Computed values

tetragonal Zn2PtAg (P4/mmm, tetragonal)
functional: HSE06 hybrid DFT
energy of formation: -0.40 eV/atom

La2PtSi3 (Imm2)
functional: PET-OMAD-S (machine-learned potential)
energy of formation: -1.00 eV/atom

rhombohedral Pb2Cd3S3Te2 (R3m, rhombohedral)
functional: GGA-PBEsol
energy of formation: -0.38 eV/atom

rhombohedral In4Al3As2Bi5 (R3m, rhombohedral)
functional: AM05
remark: doubtful: it includes the strain energy of another functional's geometry
energy of formation: 0.04 eV/atom

orthorhombic LaCoNiGa5 (Imm2, orthorhombic)
functional: r2SCAN+rVV10
energy of formation: -0.51 eV/atom

trigonal InGa5N6 (P3m1, trigonal)
functional: HSE06 hybrid DFT
energy of formation: -0.40 eV/atom

tetragonal SrAu5Zn (I-4m2, tetragonal)
functional: GGA-PBEsol
energy of formation: -0.41 eV/atom

tetragonal Ti2Sn (I4/mmm, tetragonal)
functional: GGA-PBEsol
energy of formation: -0.39 eV/atom

orthorhombic Ba2Cd2Au4LiZn (C222, orthorhombic)
functional: GGA-PBEsol
energy of formation: -0.50 eV/atom

triclinic BiAsTa2O8 (P-1, triclinic)
functional: rVV10
remark: doubtful: it includes the strain energy of another functional's geometry
energy of formation: -2.37 eV/atom

CoPtCu10 (C2/m)
functional: TM
remark: doubtful: it includes the strain energy of another functional's geometry
energy of formation: 0.01 eV/atom

tetragonal BaAlSiF (P4/nmm, tetragonal)
functional: r2SCAN+D3(BJ)-ATM+SOC
energy of formation: -1.83 eV/atom

tetragonal Ta2WTi2 (I4mm, tetragonal)
functional: r2SCAN meta-GGA
energy of formation: 0.08 eV/atom

VIr3 (P63/mmc)
functional: r2SCAN meta-GGA
energy of formation: -0.55 eV/atom

NbVFe (Imma)
functional: GGA-PBEsol
energy of formation: -0.19 eV/atom

cubic InNbCu4 (F-43m, cubic)
functional: optB88-vdW
remark: doubtful: a missing or small moment may come from starting with too little spin, or none
energy of formation: 0.14 eV/atom

orthorhombic BaSrO4 (Pmmm, orthorhombic), superlattice, 1/1 stacking
functional: RPA@r2SCAN
energy of formation: -2.08 eV/atom

LaYGaSn (Amm2)
functional: TM
energy of formation: -0.81 eV/atom

MoTaNb2C2 (P3m1)
functional: PET-OMAD-S (machine-learned potential)
energy of formation: -0.48 eV/atom

orthorhombic HfWZr2C4 (Pmmm, orthorhombic)
functional: PET-OMat-S (machine-learned potential)
energy of formation: -0.69 eV/atom

orthorhombic HfPb2GeO8 (Cmmm, orthorhombic)
functional: r2SCAN+rVV10
energy of formation: -1.87 eV/atom

cubic TiNbF6 (Fm-3m, cubic)
functional: GGA-PBEsol
energy of formation: -2.99 eV/atom

Cu2HgSiSTe3 (Cm)
functional: PET-OMat-S (machine-learned potential)
energy of formation: -0.17 eV/atom

tetragonal Pd5InSe (P4/mmm, tetragonal)
functional: PET-MAD-S 1.6 (machine-learned potential)
energy of formation: -0.42 eV/atom

CaZn2SnSi (I-4m2)
functional: GAM
energy of formation: 0.14 eV/atom

tetragonal Ca2SnGeAs4 (I-4, tetragonal)
functional: DFT-LDA
remark: doubtful: it includes the strain energy of another functional's geometry
energy of formation: -0.46 eV/atom

Ag2RuBr6 (Fm-3m)
functional: GGA-PBEsol
remark: not the ground state
energy of formation: -0.15 eV/atom

tetragonal Rb2O (rubidium oxide) (P42/mnm, tetragonal)
functional: r2SCAN meta-GGA
energy of formation: -1.03 eV/atom
lab value: Rb2O (Fm-3m): formation enthalpy = -330.8 kJ/mol, or -1.143 eV/atom (298 K)

orthorhombic Cd2Hg2SSe2Te (Amm2, orthorhombic)
functional: PBEsol+D3
remark: doubtful: it includes the strain energy of another functional's geometry
energy of formation: -0.32 eV/atom

rhombohedral Ga2Al5P4Sb3 (R3m, rhombohedral)
functional: GGA-PBEsol
energy of formation: -0.28 eV/atom

orthorhombic V3Co6Zn2Ga (Immm, orthorhombic)
functional: GGA-PBEsol
energy of formation: -0.23 eV/atom

Ta3B2 (P4/mbm)
functional: GGA-PBEsol
energy of formation: -0.72 eV/atom